Simulation summary

- Si vacancy near the heterointerface of Si₀.₅Ge₀.₅ coherently grown on Si(001), depth in Si₀.₅Ge₀.₅ = 2.1 Å relative to interface 1, first-shell neighbours 2×Ge, 2×Si: HSE06 hybrid DFT (remark: one site in one model; a nearby site is lower; a lower state of another sort isn't counted; this method missed its lab check) thermodynamic charge transition level ε(0/-1) referenced to the Si₀.₅Ge₀.₅ valence band maximum 0.32 eV, depth of the (0/-1) level below the Si₀.₅Ge₀.₅ conduction band minimum 0.42 eV, thermodynamic charge-state transition energy (0/-1) from the top of the silicon valence band 0.83 eV, E_C − E_t (0/-1, Si) 0.30 eV